Simulation summary

crystal & space group & system & theory & remark & result \\
\hline
bare amorphous HfO2 & - & reaction MoO2Cl2 → MoO2Cl* + Cl*, 1.19 nm² cell, gas at 10 Pa & transition-state theory on ωB97M-V//r2SCAN+rVV10 & r2SCAN+rVV10 missed its lab check on sticking probabilities; no saddle was found; one patch of a glass that a learned potential made; the path is probably at a poor site & log10 of the forward rate per site in s⁻¹, ignoring the reverse reaction (250 °C) 4.2 \\
amorphous Ga-Zn-O with Ga:Zn = 1:5 & - & Zn atom (neighbours O at 1.95, 2.00, 2.01 and 2.02 Å; nearest metal Ga at 2.84 Å; 4.79 Å from the defect) at an O vacancy (charge +1; the missing O was bonded to 1 Ga and 2 Zn; nearest metals Ga at 1.7 Å, Zn at 1.9 Å, Zn at 2.3 Å, Zn at 3.3 Å and Zn at 3.6 Å) & LAK on r2SCAN geometries & a learned potential made the glass; the structure isn't a minimum in HSE06; this form is never the stable one in HSE06 & net s spin on the atom (in its PAW sphere) 0.002 electrons; net p spin on the atom (in its PAW sphere) 0.002 electrons; net d spin on the atom (in its PAW sphere) 0.002 electrons \\
monoclinic ZrO2 & P21/c & Ag on Zr's site & DD-RSH-CAM & - & distance from the Ag atom to its nearest neighbour, O (charge +1) 1.96 Å; displacement of the Ag atom from the lattice site (charge +1) 0.30 Å; distance from the Ag atom to its nearest neighbour, O (charge 0) 1.95 Å; displacement of the Ag atom from the lattice site (charge 0) 0.32 Å; distance from the Ag atom to its nearest neighbour, O (charge -1) 1.93 Å; displacement of the Ag atom from the lattice site (charge -1) 0.76 Å \\
Si (silicon) & - & Cl$_{Si}$ defect, total magnetic moment 0 μB for q = +1 and 1 μB for q = 0 & r²SCAN & the spin is unsure; may be a broken-symmetry spin state; such values missed their lab check & relaxation energy (charge +1, from the geometry of charge 0) 0.11 eV; Huang Rhys factor (charge +1, from the geometry of charge 0) 7.6; effective phonon energy (charge +1, along the +1/0 configuration coordinate) 15 meV; relaxation energy (charge 0, from the geometry of charge +1) 0.09 eV; Huang Rhys factor (charge 0, from the geometry of charge +1) 4.8; effective phonon energy (charge 0, along the +1/0 configuration coordinate) 18 meV \\
rutile germanium dioxide & - & Al$_{Ge}$ defect, charge 0, spin 1/2, about Cs symmetry, nucleus: Al with 6 O at 1.83 to 1.97 Å, part of the defect, 1.97 Å from the atom with the most spin & r2SCAN on HSE06 geometries & - & quadrupole coupling eQVzz/h of ²⁷Al -3.91 MHz; net spin on the atom (in its Voronoi cell) -0.006 electrons \\
amorphous In-Ga-Zn oxide (In:Ga:Zn = 1:3:2) & - & O atom (bonded to 2 In and 2 Zn; 3.72 Å from the defect) at interstitial H (charge -1; as a hydroxyl; nearest metals Zn at 2.5 Å, In at 2.7 Å, Ga at 2.8 Å, In at 2.8 Å and In at 3.0 Å) & r²SCAN & not checked against measurements; a learned potential made the glass; metals trap two of the electrons, and in HSE06 such forms are almost never as stable as charge +1; includes a lasting rearrangement of the glass; without the cell's charged background, about 0.2 eV higher per unit of positive charge; with the core hole its sign may differ & initial-state O 1s binding-energy shift (relative to its element's mean in the defect-free film) 0.35 eV; initial-state O 1s binding-energy shift (relative to the same atom without the defect) 0.19 eV \\
dissociative electron attachment to gas-phase RuF yielding F⁻ and Ru & - & - & CCSD(T)//ωB97X-D3(BJ) & not checked against measurements; includes a large, rough spin-orbit shift; an atom's spin-orbit lowering may be too small & thermochemical threshold energy at 0 K 0.92 eV \\
[MgF(H$_2$O)$_5$]⁺(aq) → [MgF(H$_2$O)$_4$]⁺(aq) step (octahedral → TBP, both in the singlet state) & - & balanced with H2O(l) & r2SCAN-D4/SMD//B3LYP-D4 with no outer waters & not checked against measurements & standard Gibbs energy change at 25 °C 11.3 kJ/mol \\
2Si+1Ga-backed N dangling-bond trap near Si$_3$N$_4$ on polar-face GaN & - & 1.5 Å into the amorphous Si3N4 from interface 1, the Ga face, (0001), of GaN against Si3N4, total charge 0, reaction: N-H + H′2 → N-H′ + HH′ & r2SCAN + transition-state theory with a kT/h prefactor & one path at one site in one model; not checked against measurements & log10 of the zero-point-corrected forward rate per second (at 125 °C) -4.1; log10 of the zero-point-corrected forward rate per second (at 400 °C) 3.1; log10 of the zero-point-corrected reverse rate per second (at 125 °C) -4.1; log10 of the zero-point-corrected reverse rate per second (at 400 °C) 3.1 \\
CCHCCHCO(ads) → CHCCHC(ads) + CO(ads) on Ir(111) & - & - & harmonic transition-state theory on optB88-vdW//rev-vdW-DF2 & the same calculation in rev-vdW-DF2 missed its lab check on barriers & log10 of the forward rate constant in s⁻¹ (200 °C) 6.3; log10 of the forward rate constant in s⁻¹ (300 °C) 7.6; log10 of the forward rate constant in s⁻¹ (400 °C) 8.5; log10 of the backward rate constant in s⁻¹ (300 °C, per site at unit coverages) 1.0 \\
Kr–Tl pair (neutral atoms, isolated) & - & projectile: Tl, target: Kr at rest, energy: lab frame, scattering: classical, potential: repulsive part, state: lowest found & scalar-relativistic r2SCAN & not checked against measurements & nuclear stopping cross section (at 344 eV) 778 eV Å²; nuclear stopping cross section (at 1032 eV) 1470 eV Å²; nuclear stopping cross section (at 3439 eV) 2790 eV Å²; nuclear stopping cross section (at 10317 eV) 4560 eV Å² \\
Cu$_2$Al$_3$ & P$\bar{3}$m1, #164 & - & rev-vdW-DF2 & not checked against measurements & harmonic free energy of formation at 200 °C -0.164 eV/atom; harmonic free energy of formation at 300 °C -0.163 eV/atom; harmonic free energy of formation at 400 °C -0.162 eV/atom \\
SiCl4 adsorbed on bare Au(111) & - & coverage 0.86 per nm², intact & r2SCAN+rVV10 & the real surface's reconstruction is left out & net Bader charge on the adsorbate 0.01 e; work function change on adsorption -0.33 eV \\
saddle point for the gas-phase TiF$_4$ + Zn(C$_2$H$_5$)$_2$ → Ti(C$_2$H$_5$)F$_3$ + Zn(C$_2$H$_5$)F ligand-exchange reaction & - & reaction path with spin multiplicity 1 & ωB97X-D3(BJ) & - & Zn-F distance (forming bond) 2.24 Å; Zn-F Mayer bond order (forming bond) 0.16 \\
MgO (magnesium oxide) & - & migration of the Cu interstitial, path: the lowest for long-range travel, charge +1 & HSE06 & not checked against measurements & migration barrier 0.27 eV; migration volume (positive if pressure raises the barrier) 1.2 Å³; slope of the migration barrier with tensile biaxial strain in the (001) plane (minimum over orientations) -230 meV/%; slope of the migration barrier with tensile biaxial strain in the (001) plane (maximum over orientations) 90 meV/%; slope of the migration barrier with tensile strain under uniaxial stress along [110] (minimum over orientations) -155 meV/%; slope of the migration barrier with tensile strain under uniaxial stress along [110] (maximum over orientations) 43 meV/% \\
bare NiAl(110) & - & C atom (bonded to 2 H and O, and to Ni of the surface) of intact adsorbed HCHO, coverage 1.08 per nm² & RPBE ΔSCF on r2SCAN+rVV10 geometries & not checked against measurements & core-level C 1s binding-energy shift (relative to C bonded to 2 H and O in gaseous HCHO, after adding the adsorbate-free surface's work function) -5.42 eV \\
4H-silicon carbide & - & Ti$_{i}$ defect, 4H polytype, charge +1, spin 3/2, about C3v symmetry, nucleus: Ti with 6 C at 2.12 to 2.34 Å and 6 Si at 2.22 to 2.47 Å, part of the defect and with the most spin & PBEsol on HSE06 geometries & not checked against measurements & quadrupole coupling eQVzz/h of ⁴⁷Ti 11.2 MHz \\
methylated a-SiO$_2$ (SiOCH model) with 2.8 Si-CH$_3$ and 1.4 OH per nm² & - & reaction O-H* + Ru(PhEt)(Et-chd) → O-Ru(Et-chd)(PhEt·H)* (Ru(PhEt)(Et-chd) = (1-ethyl-1,4-cyclohexadiene)(ethylbenzene)ruthenium), in-plane cell area 1.45 nm² & ωB97M-V//r2SCAN+rVV10 & r2SCAN+rVV10 missed its lab check on barriers; a lower path may exist; one patch of a glass that a learned potential made; the slab may have a lower form & activation barrier (from the adsorbed state) 1.83 eV; transition-state energy (relative to the separated reactants) 0.80 eV \\
the gas-phase dissociative ionization e⁻ + CoBr(CO)2 → CoBr(CO)⁺ + CO + 2 e⁻ & - & - & B2GP-PLYP-D3(BJ)//ωB97X-D3(BJ) & not checked against measurements & thermochemical threshold energy at 0 K 10.14 eV \\
AlN (aluminum nitride) & - & Si$_{N}$ defect, charge +2, spin 3/2, about C3v symmetry, nucleus: Al with 4 N at 1.85 to 1.94 Å and 1 Al at 2.61 Å, 4.6 Å from the atom with the most spin, mean of 3 alike & PBEsol on HSE06 geometries & the sign means little, as η is near 1 & quadrupole coupling eQVzz/h of ²⁷Al -7.77 MHz \\
Cu(100), with half a layer of Cl in fourfold hollows (c(2×2)) & - & butanethiol adsorbed, in-plane cell area 1.01 nm² & r2SCAN+rVV10 & - & change in the cell's dipole moment on adsorption (positive if its positive end points outward) 0.20 e Å; change in work function on adsorption -0.35 eV; zero-point correction to the adsorption energy 0.01 eV; harmonic entropy of adsorption (250 °C, 1 bar) -158 J/(mol K) \\
second transition state in the aqueous cleavage of the Si-H bond of SiH(SiH3)2-H (a cluster model of silicon) by HF2⁻ & - & 3 further explicit waters, etchant at 1 mol/L, associative path; at this point: Si-H breaks and H transfer & ωB97M-V/SMD//B3LYP-D4 & - & Si-H Wiberg bond order (bond to the leaving group) 0.35; intrinsic atomic orbital charge on the central Si 0.57 e; intrinsic atomic orbital charge on the leaving H -0.29 e \\
hydroxylated wurtzite ZnO(0001), with 5.6 bridging OH per nm² & - & C atom (in C2F3O2; bonded to 3 F and C) of the adsorbed product of the step OH* + CF3COOH → O2CCF3* + H2O, coverage 0.92 per nm² & r2SCAN+rVV10 & the slab has an unscreened polarization field; the product may have lower forms & shortest bond length C-F 1.33 Å; longest bond length C-F 1.36 Å; bond length C-C 1.55 Å; height above the adsorbate-free surface's top heavy atom 2.6 Å \\
hydroxylated α-Al$_2$O$_3$(0001) surface with 15.3 bridging OH groups per nm² & - & F atom (bonded to C; one of 3 alike) of intact adsorbed CF3COOH, coverage = 0.73/nm2 & r2SCAN on r2SCAN+rVV10 geometries & partly dissociated, with a bond stretched by over 18% & Bader charge of F (ground state) -0.66 e; Bader charge of F (with the core hole, counting its charge) 0.08 e; adsorbate's gain of Bader electrons with the core hole (which overstates the charge transfer) 0.07 \\
ZnInGaO4 & R3m & Li on Ga's site, ordered model, charge -2, no free-carrier scattering, 1e20 defects/cm³, averaged over directions & r2SCAN + T-matrix and Boltzmann transport & this method missed its lab check on dopants that give free carriers; the real, disordered material conducts heat much less well & lattice thermal conductivity at 300 K (with only the defect's mass change) 23.9 W/(m K) \\
AlN (wurtzite), Ca content 16.7% and Zr content 16.7% of cation sites & - & (0001) film, -2% biaxial strain, one Al$_{32}$Ca$_8$Zr$_8$N$_{48}$ SQS & LDA & not checked against measurements & longitudinal sound speed along c at open circuit 8.43 km/s \\
β-Ga2O3 (C2/m) with In on 8.33% of the Ga sites (3.2×10²¹ cm⁻³) & - & periodic array of neutral dopants, site beside 6 O, at the undoped r2SCAN lattice, no spin-orbit coupling & r²SCAN & not checked against measurements & band velocity relative to the undoped band's (corrected for the array's band folding, conduction band, at the level that one electron per dopant would reach) 1; spectral weight kept by the unfolded band (conduction band, at the level that one electron per dopant would reach) 98 %; share of the band on In (conduction band, at the level that one electron per dopant would reach) 6.5 %; share of the band on the replaced atom before doping (conduction band, at the level that one electron per dopant would reach) 4.0 % \\
gas-phase dissociation Ti(vinyl)(OMe)3⁺ → Ti(OMe)3⁺ + C2H3 & - & - & ωB97M-V//ωB97X-D3(BJ) & not checked against measurements & dissociation energy at 0 K 1.33 eV \\
gaseous Ta(OH)2⁻ & - & triplet, anion of: dihydroxotantalum & r2SCAN-D4//ωB97X-D3(BJ) & the singlet is spin-contaminated, so the true gap is probably about twice this & electronic energy of the singlet relative to the triplet 0.01 eV \\
Cu$_2$HfIn & Fm$\bar{3}$m, #225 & (110) single crystal, in-plane transport perpendicular to [1$\bar{1}$0], fully diffuse surface scattering (p = 0) & r2SCAN + a Boltzmann size-effect model & not checked against measurements; its bulk resistivity comes from a calculation that missed its lab check & square-wire resistivity at 295 K (5 nm wide) 29.1 μΩ cm; square-wire resistivity at 295 K (10 nm wide) 21.3 μΩ cm; square-wire resistivity at 295 K (20 nm wide) 17.1 μΩ cm \\
Au_5 cluster on the bare WC(0001) surface with W as the outermost layer & - & most stable cluster geometry obtained, surface reaction not included & RPBE & the same calculation in r2SCAN+rVV10 missed its lab check; a larger cell may hold a lower, longer shape & binding energy per atom against isolated adatoms (positive if bound) -0.06 eV; energy to detach one atom as an isolated adatom -0.09 eV; energy per atom relative to the bulk metal -0.52 eV; binding energy per atom against free atoms (positive if bound) 2.97 eV; energy to split into adsorbed clusters of 3 and 2 atoms -0.02 eV \\
gas-phase reaction Ru(iPr-fmd)3 → Ru(iPr-fmd)2 + iPr-fmd & - & iPr-fmd: N,N'-diisopropylformamidinato & PBE0-D3(BJ) & - & Ru-N distance to the leaving ligand in the reactant 2.092 Å; total Wiberg-Mayer bond order to the leaving ligand 0.95; Bader charge on the leaving ligand in the reactant -0.48 e; electronic dissociation energy to unrelaxed fragments 438 kJ/mol \\